Within PBEsol, the solute Ga on the (111) surface of Cu in Fm-3m (unreconstructed, with the B step (close-packed, with a triangular microfacet), on the vicinal (332) surface with terraces 11.7 Å wide, one Ga per 7.6 Å of step, with Ga as an adatom on the terrace, in an fcc hollow) (remark: converged only to about 0.04 eV) is found to have a work-function shift Δφ with respect to the clean surface of -0.22 eV.